Compound	System	Method	Remark	Surface stress along the cell's 4.75 Å edge (positive if tensile) [N/m]	Surface stress perpendicular to the cell's 4.75 Å edge (positive if tensile) [N/m]	Magnitude of the shear surface stress along the cell's 4.75 Å edge [N/m]
free-standing α-Al$_{2}$O$_{3}$ in the corundum structure (R$\bar{3}$c, (0001) slab, thickness = 12 cation layers)	indexed on a 4.8 × 4.8 × 13.0 Å cell, bare	r2SCAN+rVV10	not checked against measurements	-4.39	-4.38	0.00
6-cation-layer rutile (P42/mnm) SnO$_{2}$(101) slab in vacuum	with 1 × (3 O replaced by 2 N) on each face per 27 Å² cell	r2SCAN+rVV10	not checked against measurements	-5.46	1.87	0.69